Simulation summary

formula, space group, functional, remark, result, experiment
CuAu-type In0.5Ga0.5P, -, GGA-PBE, -, crystallographic density Dx 4.345 g/cm^3; ⟨dNN⟩ 2.450 Å; unit-cell parameter a 4.043 Å; unit cell dimension c 5.764 Å; average P-site bond length (4 nearest neighbors) 2.484 Å, -
NaPb, Pm-3m, r²SCAN, -, crystallographic density Dx 7.022 g/cm^3; ⟨dNN⟩ 3.282 Å; unit-cell parameter a 3.790 Å; shortest Pb–X distance (X any atom) 3.282 Å, -
YN, P6_3/mmc, r²SCAN, -, crystallographic density Dx 4.983 g/cm^3; ⟨dNN⟩ 2.320 Å; unit-cell parameter a 4.018 Å; unit cell dimension c 4.905 Å; average Y-site bond length (4 nearest neighbors) 2.353 Å, "YN (cubic, Fm-3m): density = 5.87 g/cm³"
Cu2CoSiTe4, I-42m, GGA-PBE, not the ground state, crystallographic density Dx 5.724 g/cm^3; ⟨dNN⟩ 2.563 Å; unit-cell parameter a 5.948 Å; unit cell dimension c 11.88 Å; average Te-site bond length (4 nearest neighbors) 2.575 Å, -